Formula  System  Method  Remark  Core-level Ir 4f7/2 binding energy (from the Fermi level, calibrated to one measured line) [eV]  Core-level Ir 4f7/2 binding-energy shift (relative to the substrate's own line) [eV]
clean Ir(111)  surface Ir atom (bonded to 9 Ir, and to In of the adsorbate; level with the adsorbate-free surface's top heavy atom; one of 3 alike) beside reacted InMe3 (split into CH3In (on Ir) and 2 × CH3 (on Ir)), surface concentration Γ = 0.98 nm⁻²  PBEsol ΔSCF on r²SCAN+rVV10 geometries  its lab check passed, but had no case like this; other products may be lower  60.32  -0.48